DFT results

We ran r²SCAN on the neutral selenium self-interstitial (Se_i) in ordered W0.5Mo0.5SSe (P-6m2) (24-atom cell, from the pure elements) (remark: doubtful: it includes the strain energy of another functional's geometry) and found that its formation energy is 4.59 eV.

We ran GGA-PBEsol on a neutral interstitial oxygen atom (O_i) in AuSn4 (C2/c) (30-atom cell, Au-rich) and found that its formation energy is -1.74 eV.

We ran GGA-PBEsol on a neutral iron monovacancy (V_Fe) in loellingite iron diarsenide (24-atom cell, Fe-rich) and found that its formation energy is 2.39 eV.

We ran PBE+rVV10L on a neutral silicon monovacancy (V_Si) (next to 4 Ge) in Ge2Si (P-1) (24-atom cell, Ge-rich) (remark: doubtful: it includes the strain energy of another functional's geometry) and found that its formation energy is 2.02 eV.

We ran vdW-DF-C09 on a neutral zirconium monovacancy (V_Zr) in ordered Hf0.75Zr0.25C (Cmmm) (32-atom cell, from the pure elements) (remark: doubtful: it includes the strain energy of another functional's geometry) and found that its formation energy is 9.64 eV.

When a neutral Si-on-Ti antisite in TiSiN2O (Cc) (40-atom cell, from the pure elements) is calculated with GGA-PBE (remark: doubtful: it includes the strain energy of another functional's geometry), the formation energy is 0.63 eV.

We ran LAK on a neutral germanium monovacancy (V_Ge) (site 3 of 5) in Ge5Si2C (P3m1) (32-atom cell, from the pure elements) (remark: doubtful: it includes the strain energy of another functional's geometry) and found that its formation energy is 2.59 eV.

When a neutral titanium monovacancy (V_Ti) in tetragonal lead titanium oxide (P4mm) (30-atom cell, from the pure elements) is calculated with PET-OMat-S (machine-learned potential) (remark: doubtful: it relaxed to a cell whose proportions differ from the given one's by over 8%), the formation energy is 12.46 eV.

When a neutral selenium monovacancy (V_Se) (site 4 of 6) in PbSnSe2 (P1) (24-atom cell, from the pure elements) is calculated with r²SCAN (remark: doubtful: it includes the strain energy of another functional's geometry), the formation energy is 2.26 eV.

We ran LAK on a neutral interstitial lithium atom (Li_i) in ordered NaBr0.5Cl0.5 (P4/mmm) (32-atom cell, from the pure elements) (remark: doubtful: it includes the strain energy of another functional's geometry) and found that its formation energy is 2.16 eV.

When a neutral Se-on-Sn antisite (next to 6 Se) in SnMoS2Se2 (P3m1) (36-atom cell, from the pure elements) is calculated with PET-MAD-S 1.6 (machine-learned potential) (remark: doubtful: it includes the strain energy of another functional's geometry), the formation energy is 1.14 eV.

We ran GGA-PBE on a neutral selenium monovacancy (V_Se) in zinc-blende cadmium(II) selenide (F-43m) (32-atom cell, Se-rich) and found that its formation energy is 2.72 eV.

When a neutral aluminum monovacancy (V_Al) in CoAl (cobalt monoaluminide) (R-3m) (32-atom cell, Al-rich) is calculated with SevenNet-l3i5 (machine-learned potential), the formation energy is 2.37 eV.

We ran GGA-PBE on a neutral palladium-on-nickel antisite defect (Pd_Ni) in PdNiSi2 (Pmc21) (32-atom cell, from the pure elements) and found that its formation energy is 0.10 eV.

When a neutral scandium monovacancy (V_Sc) in LaSc2S4I (P4/mmm) (32-atom cell, from the pure elements) is calculated with r2SCAN+D3(BJ)-ATM (remark: doubtful: it includes the strain energy of another functional's geometry), the formation energy is 8.33 eV.

We ran GGA-PBEsol on a neutral manganese monovacancy (V_Mn) in InMnO3 (P63/mmc) (30-atom cell, from the pure elements) (remark: not the ground state) and found that its formation energy is 2.98 eV.

When a neutral aluminum monovacancy (V_Al) (site 1 of 4) in ZnAl6SiN8 (Pm) (32-atom cell, from the pure elements) is calculated with AM05 (remark: doubtful: it includes the strain energy of another functional's geometry), the formation energy is 9.22 eV.

We ran GGA-PBEsol on a neutral manganese monovacancy (V_Mn) in LiMnO2 (lithium manganese dioxide) (Fddd) (32-atom cell, from the pure elements) and found that its formation energy is 1.97 eV.

We ran GGA-PBE on a neutral nickel-on-cobalt antisite defect (Ni_Co) (next to 6 Co, 4 Mn and 2 Ni) in MnCo2Ni (Pmm2) (32-atom cell, from the pure elements) and found that its formation energy is -0.21 eV.

We ran PBE+D3(BJ) on a neutral selenium monovacancy (V_Se) in TiMoS3Se (P3m1) (24-atom cell, from the pure elements) and found that its formation energy is 1.35 eV.

We ran GGA-PBEsol on a neutral aluminum monovacancy (V_Al) in ordered Sc0.5Al0.5N (P4/mmm) (32-atom cell, from the pure elements) and found that its formation energy is 6.27 eV.

We ran SevenNet-l3i5 (machine-learned potential) on a neutral Si vacancy (next to 4 Ge) in GeSiCSn (Pm) (24-atom cell, from the pure elements) and found that its formation energy is 0.38 eV.

When a neutral selenium monovacancy (V_Se) in defect chalcopyrite cadmium selenogallate (under +3% of biaxial strain in the (001) plane, 35-atom cell, from the pure elements) is calculated with r²SCAN (remark: doubtful: it includes the strain energy of another functional's geometry), the formation energy is 2.60 eV.

When a neutral Te vacancy (next to 3 W) in NbWTe4 (P-6m2) (24-atom cell, from the pure elements) is calculated with MACE-MPA-0 (machine-learned potential) (remark: doubtful: it includes the strain energy of another functional's geometry), the formation energy is 2.41 eV.